CuZrSiP (space group P4/nmm) (compare: mixture) was studied in PBE against the same mixture, where its PBE energy relative to the mixture of competing phases equals -3 meV/atom.
Within r2SCAN, Co8Ce3P6 (space group Amm2) (remark: the magnetic order is undecided) is found to have a largest local moment of 1.77 Bohr magnetons, a net magnetization of 0.17 T and an abs(P(E_F)) of 32 %.
Within rev-vdW-DF2, SbBO3 (space group R3c) is found to have a mean atomic volume of 13 Å3/atom.
Al3CsS5 (space group P2_1) was studied in PBE, where its calculated minimum direct energy gap equals 2.41 eV.